Calculated properties

## H-terminated Si(001)-(2×1) except at the reaction site, reaction B2H6(g) → BH3* + BH3(g) (dissociative adsorption; one BH3 stays on the C atom) at the two atoms of one dimer (bare Si and bare C), slab model with a 2.36 nm² lateral cell
r2SCAN+rVV10 results
remark: other bonds change too
d(B-C) of the new bond, product: 1.62 Å